[SevenNet-l3i5 (machine-learned potential)] Mg4ZnSeTe4 in R3m: single-crystal elastic constant C44 = 12.67 GPa, Poisson's ratio from the Hill-averaged bulk and shear moduli = 0.320, longitudinal wave velocity of the polycrystalline aggregate = 3.773 km/s, speed of sound (shear waves, polycrystal) = 1.942 km/s, θD from the mean sound velocity = 204.1 K
[PET-OMat-S (machine-learned potential)] cobalt in R-3m: single-crystal elastic constant C44 = 82.20 GPa, Poisson's ratio from the Hill-averaged bulk and shear moduli = 0.254, longitudinal wave velocity of the polycrystalline aggregate = 5.628 km/s, speed of sound (shear waves, polycrystal) = 3.230 km/s, θD from the mean sound velocity = 482.8 K; vs experimental value: Co (P63/mmc): transverse speed of sound 3.1 km/s (293 K); Co (hcp, P63/mmc): longitudinal speed of sound 5730 m/s (293 K); Co (hexagonal, P63/mmc): Poisson's ratio 0.31; Co (phase not stated): Debye temperature 445 K (limit as T approaches 0 K)
[SevenNet-0 (machine-learned potential)] Ac2SeH4 in R-3m, lattice parameters set to Ac2SH4 values: single-crystal elastic constant C44 = 15.52 GPa, Poisson's ratio from the Hill-averaged bulk and shear moduli = 0.394, longitudinal wave velocity of the polycrystalline aggregate = 3.655 km/s, speed of sound (shear waves, polycrystal) = 1.531 km/s, θD from the mean sound velocity = 201.0 K
[MACE-MPA-0 (machine-learned potential)] SrV2O6 in P-31m: single-crystal elastic constant C44 = 28.78 GPa, Poisson's ratio from the Hill-averaged bulk and shear moduli = 0.314, longitudinal wave velocity of the polycrystalline aggregate = 6.106 km/s, speed of sound (shear waves, polycrystal) = 3.182 km/s, θD from the mean sound velocity = 446.1 K
[MACE-MPA-0 (machine-learned potential)] Hf4SnC2As in P-6m2: single-crystal elastic constant C44 = 112.9 GPa, Poisson's ratio from the Hill-averaged bulk and shear moduli = 0.256, longitudinal wave velocity of the polycrystalline aggregate = 4.963 km/s, speed of sound (shear waves, polycrystal) = 2.843 km/s, θD from the mean sound velocity = 368.3 K
[PET-MAD-S 1.6 (machine-learned potential)] Hg2NCl in P63/mmc: single-crystal elastic constant C44 = 6.64 GPa, Poisson's ratio from the Hill-averaged bulk and shear moduli = 0.415, longitudinal wave velocity of the polycrystalline aggregate = 3.157 km/s, speed of sound (shear waves, polycrystal) = 1.201 km/s, θD from the mean sound velocity = 136.1 K
[PET-OMat-S (machine-learned potential)] Fe2Co2Si in R-3m: single-crystal elastic constant C44 = 81.50 GPa, Poisson's ratio from the Hill-averaged bulk and shear moduli = 0.300, longitudinal wave velocity of the polycrystalline aggregate = 6.323 km/s, speed of sound (shear waves, polycrystal) = 3.378 km/s, θD from the mean sound velocity = 503.6 K
[SevenNet-l3i5 (machine-learned potential)] KIn3P2Te2 in P-4m2 (remark: doubtful: the cell is unstable against strain in DFT): single-crystal elastic constant C44 = 1.96 GPa, Poisson's ratio from the Hill-averaged bulk and shear moduli = 0.390
[PET-OMat-S (machine-learned potential)] Na2InAlS4 in I-4, on the lattice of Na2InAlSe4: single-crystal elastic constant C44 = 19.69 GPa, Poisson's ratio from the Hill-averaged bulk and shear moduli = 0.186, longitudinal wave velocity of the polycrystalline aggregate = 4.006 km/s, speed of sound (shear waves, polycrystal) = 2.488 km/s, θD from the mean sound velocity = 264.5 K
[PET-OMat-S (machine-learned potential)] WCoNi6 in P4/mmm: single-crystal elastic constant C44 = 128.6 GPa, Poisson's ratio from the Hill-averaged bulk and shear moduli = 0.313, longitudinal wave velocity of the polycrystalline aggregate = 5.552 km/s, speed of sound (shear waves, polycrystal) = 2.895 km/s, θD from the mean sound velocity = 428.3 K
[SevenNet-0 (machine-learned potential)] Sc2BiSbO6 in R3: single-crystal elastic constant C44 = 24.93 GPa, Poisson's ratio from the Hill-averaged bulk and shear moduli = 0.227, longitudinal wave velocity of the polycrystalline aggregate = 4.011 km/s, speed of sound (shear waves, polycrystal) = 2.383 km/s, θD from the mean sound velocity = 320.7 K
[MACE-MPA-0 (machine-learned potential)] TaHf7N4 in P3m1: single-crystal elastic constant C44 = 75.29 GPa, Poisson's ratio from the Hill-averaged bulk and shear moduli = 0.293, longitudinal wave velocity of the polycrystalline aggregate = 4.969 km/s, speed of sound (shear waves, polycrystal) = 2.690 km/s, θD from the mean sound velocity = 360.3 K